Calculations on argon at an interstitial site (Arᵢ) in WC (P-6m2) (Ar takes a site of C and pushes that atom out, under 1 bar of Ar, if no compound forms) with r²SCAN+rVV10 on rescaled r²SCAN geometries (remark: not checked against measurements; the small cell strains the interstitial, raising its energy) yield a log10 of the solubility in Ar atoms per host atom (100 °C) of -229.2, a log10 of the solubility in Ar atoms per host atom (400 °C) of -130.0 and a log10 of the solubility in Ar atoms per host atom (800 °C) of -84.0.
Calculations on interstitial Ar in Al (Fm-3m) (Ar takes a site of Al and pushes that atom out, under 1 bar of Ar, if no compound forms) with RPBE on rescaled r²SCAN geometries (remark: not checked against measurements; the small cell strains the interstitial, raising its energy) yield a log10 of the solubility in Ar atoms per host atom (100 °C) of -108.7, a log10 of the solubility in Ar atoms per host atom (400 °C) of -62.7 and a log10 of the solubility in Ar atoms per host atom (800 °C) of -41.3.
With r2SCAN meta-GGA, we obtain for the bound vacancy–argon pair in Pt (Fm-3m) (vacancies in equilibrium, under 1 bar of Ar, if no compound forms) (remark: not checked against measurements; run without spin, though r2SCAN would give the crystal moments) a log10 of the solubility in Ar atoms per host atom (100 °C) of -84.9, a log10 of the solubility in Ar atoms per host atom (400 °C) of -50.1 and a log10 of the solubility in Ar atoms per host atom (800 °C) of -33.9.